First-principles data

| formula | symmetry | case | functional | remark | result |
|---|---|---|---|---|---|
| Cs2TlAsTe3 | No. 198 | - | HSE06 | - | computed band gap 1.85 eV |
| CrMoO3 | R3c | temperature: 300 | Boltzmann equation in r2SCAN+U | without scattering by spins | mean lattice thermal conductivity in r2SCAN+U at 300 K 32.7 W/(m K); lattice thermal conductivity in its worst direction at 300 K by the Boltzmann equation in r2SCAN+U 31.32 W/(m K); ratio of the best direction's lattice thermal conductivity to the worst's at 300 K by the Boltzmann equation in r2SCAN+U 1.13 |
| alpha-MoO3 | Pnma | - | r2SCAN+rVV10 | - | lattice thermal conductivity along a at 300 K by the Boltzmann equation in r2SCAN 2.29 W/(m K); lattice thermal conductivity along b at 300 K by the Boltzmann equation in r2SCAN 12.27 W/(m K); lattice thermal conductivity along c at 300 K by the Boltzmann equation in r2SCAN 9.84 W/(m K); free path beyond which half of the heat is carried at 300 K by the Boltzmann equation in r2SCAN 15.2 nm; mean lattice thermal conductivity with one isotope of each element at 300 K by the Boltzmann equation in r2SCAN 8.23 W/(m K); share of the heat-carrying phonons' scattering that is by four-phonon collisions at 300 K by the Boltzmann equation in r2SCAN 10.7 % |
| CdPb | No. 109 | - | r2SCAN | - | net magnetic moment 0.00 μB per atom |
| Li3GaGe2 | Cmcm | wavelength: 633, thickness: 10 | r2SCAN, from the optical spectrum | - | plasma energy of the free electrons 5.97 eV |
| pyrite-type CuSe2 | - | - | linear response in r2SCAN | - | electron-phonon coupling λ 0.61 |
| ordered InTe0.125S0.875 | No. 160 | - | r2SCAN+rVV10 | - | density 4.74 g/cm³; energy above competing phases 26 meV/atom; cohesive energy 3.47 eV/atom |
| SbTe | No. 166 | - | r2SCAN+D4 | - | shear modulus 12 GPa; Young's modulus 34 GPa |
| LaAcBe2O5 | No. 9 | - | r2SCAN | without LO-TO splitting | highest zone-center phonon frequency 857 cm⁻¹ |
| CuSbSe | No. 62 | - | r2SCAN+rVV10 | - | volume 24.4 Å³ per atom |
| LaNb3S6 | No. 182 | temperature: 900, carriers: holes, doping: 19 | AMSET, without screening, in r2SCAN with spin-orbit coupling | - | mobility of holes at 900 K by AMSET 12 cm²/(V s); Seebeck coefficient with 10¹⁹ holes per cm³ at 900 K by AMSET 473 μV/K; peak power factor with holes at 900 K by AMSET 18.5 μW/(cm K²) |
| PbSb2Te4 | No. 166 | - | HSE06 with spin-orbit coupling | - | band gap by HSE06 with spin-orbit coupling 0.18 eV; inversion energy by HSE06 (negative if inverted) -0.19 eV; topological band gap by HSE06 0.18 eV |
| CeCdN2 | No. 156 | (01-13) face | r2SCAN | may be polar | surface energy 1.19 J/m² |
| KSb2Se4 | No. 2 | - | r2SCAN+rVV10 | - | shear modulus 9 GPa; Young's modulus 25 GPa |
| MnTe2 | No. 164 | - | r2SCAN, for the best-conducting or the mean polarisation | above a zero of ε1 at 1.18 eV that is too damped to count | energy of the lowest plasmon for the best-conducting or the mean polarisation 17.23 eV |
| LaWB4 | Pbam | temperature: 300 | HSE06 | - | lattice thermal conductivity along c at 300 K by the Boltzmann equation in HSE06 54.18 W/(m K) |